Simulation summary

r2SCAN+rVV10 gives Ni5Al (10-10) (P-62m) (film thickness 3.7 Å) (remark: doubtful: it includes the strain energy of another functional's geometry) a surface energy of 2.8 J/m2.